First-principles data

Q: What does r²SCAN+rVV10 give for AgIn3As2S2 (space group No. 115)?
A: The mean sound velocity (Debye average) is 2.14 km/s, the highest acoustic velocity v_max over all propagation directions is 4.35 km/s, the slowest speed of sound in any crystal direction is 1.55 km/s, the longitudinal acoustic impedance of the polycrystalline aggregate is 21.4 MRayl and the Cahill minimum thermal conductivity κ_min at 300 K is 0.48 W/mK.

Task: estimate the r²SCAN result for KAuSe2 (space group No. 127).
Answer: mean sound velocity (Debye average) 1.52 km/s, highest acoustic velocity v_max over all propagation directions 4.10 km/s, slowest speed of sound in any crystal direction 1.16 km/s, longitudinal acoustic impedance of the polycrystalline aggregate 15.5 MRayl and Cahill minimum thermal conductivity κ_min at 300 K 0.33 W/mK